Formula	Space group	Case	Functional	Remark	Lowest stable charge state [e]
α-Al2O3	R-3c	Zn on Al's site next to interstitial Cu	HSE06	the host may rearrange around Zn_Al–Cu_i(-2); Zn_Al–Cu_i can rearrange into a lower defect; shallow levels aren't counted	-2